Simulation summary

At the LDA level, V2MgO2F6 (space group C2) shows a maximum local spin moment of 1.010 μB.
At the HSE06 level, the (11-20) surface plane of GdNaSe2 (space group R-3m) (t_film = 8.3 Å) shows a maximum local spin moment of 7.041 μB.